* AgHg₂AlSe₄ (space group I-42m, tetragonal): r2SCAN ε∞ (r2SCAN) 8.95
* NbRh₄In₃ (space group I4/mmm, tetragonal): r2SCAN mean atomic volume 16.3 A^3/atom
* CaZnF4 (space group I41/a), temperature: melting, phases: both: ab initio molecular dynamics (r2SCAN, at a learned potential's melting point) volume of the solid at the calculated melting point from ab initio molecular dynamics 13.30 A^3/atom
* KPr2AgS4 (space group Cmcm): r2SCAN+rVV10 shear modulus μ 26 GPa, Young's modulus of elasticity 67 GPa
* magnesium bromide (space group R-3m, rhombohedral), (0001) surface: r2SCAN+rVV10 ionization energy 7.73 eV
* KNa₅P₂ (space group Immm, orthorhombic), start: r²SCAN: GW (G0W0@r2SCAN) calculated band gap 0.73 eV
* Hf6Zr3N (space group Cmc21): r2SCAN shear modulus μ 67 GPa, Young's modulus of elasticity 169 GPa
* LiSrHf₇O₁₆ (space group P1, triclinic): PBEsol formation energy from the elements -3.30 eV per atom
* PaScTc₂ (space group Fm-3m, cubic): r2SCAN+rVV10 net spin moment 0.00 μB/atom
* Fe₄Al₃ (space group I4/mmm, tetragonal): r2SCAN average energy of a set of vacancies 1.56 eV
* Ca₂Ir₂O₇ (space group Fd-3m, cubic): r2SCAN+rVV10 maximum local magnetic moment 0.19 Bohr magnetons, μ_0M_s 0.08 T, spin polarization ratio at the Fermi energy (absolute value) 52 %, energy change from FM to the most stable non-FM ordering 4 meV per magnetic atom
* LaNiB3O7 (space group Cmme), neutral O vacancy, O-rich: r2SCANh formation enthalpy 6.37 eV
* RbCu3S2 (space group C2/m): HSEsol calculated minimum direct energy gap 1.53 eV, calculated density 5.16 g/cm³, ΔE vs. competing phases 11 meV per atom
* CaZnSeS (space group P3m1, trigonal): HSE06 mean atomic volume 27.3 A^3/atom
* MnAl₇Ru₈O₃₂ (space group P-1, triclinic): HSE06 formation energy from the elements -1.75 eV per atom
* MoAlGe (space group F222), (311) surface: the study of adsorption in HSE06+D4 (starting from r2SCAN's structures) (remark: on one of two sides that nearly tie) E_ads of CO (HSE06+D4) -2.45 eV